DFT results

At the HSE06 level, H_i–Sc_Al in w-AlN (charge 0, spin 1/2, about Cs symmetry, nucleus: N with 4 Al at 1.89 to 1.93 Å and 1 H at 2.09 Å, 2.09 Å from the atom with the most spin, mean of 2 alike) (remark: this charge is never the stable one) shows an isotropic ¹⁴N hyperfine coupling a of 12.1 MHz, an axial ¹⁴N hyperfine coupling b (A∥ = a + 2b) of 3.81 MHz, a quadrupole coupling eQVzz/h of ¹⁴N of 0.24 MHz, a field-gradient asymmetry η of 0.33, a net spin on the atom (in its Voronoi cell) of 0.068 electrons and a net s spin on the atom (in its PAW sphere) of 0.005 electrons. According to r2SCAN on HSE06 geometries, Co_Ga in α-GaN (charge +1, spin 5/2, about C3v symmetry, nucleus: N with 1 Co at 1.91 Å and 3 Ga at 1.98 to 1.99 Å, 1.91 Å from the atom with the most spin, mean of 3 alike) (remark: in a test radical the isotropic part was over 25% off the all-electron value) has an isotropic ¹⁴N hyperfine coupling a of 8.70 MHz and an axial ¹⁴N hyperfine coupling b (A∥ = a + 2b) of 1.62 MHz. According to DD-PBE0 on HSE06 geometries, H_i–N_B in h-BN (P6_3/mmc, hexagonal) (at the measured lattice, charge 0, spin 1/2, about Cs symmetry, nucleus: N with 1 N at 1.40 Å and 2 B at 1.44 to 1.48 Å, 1.4 Å from the atom with the most spin, mean of 2 alike) has an isotropic ¹⁴N hyperfine coupling a of -1.62 MHz, an axial ¹⁴N hyperfine coupling b (A∥ = a + 2b) of 3.70 MHz, a quadrupole coupling eQVzz/h of ¹⁴N of 3.74 MHz and a net spin on the atom (in its Voronoi cell) of 0.063 electrons.